## HfNiGe [P4/nmm]
DFT (PBEsol) results
atomic volume: 15.2 A^3/atom

## Al2B3N3As2 [R3m]
vdW-DF2 results
atomic volume: 12.2 A^3/atom